Simulation summary

compound & symmetry & theory & atomic volume [Å3/atom] \\
\hline
NaLa2TaO6 & P21/c & HSE06 & 13.9 \\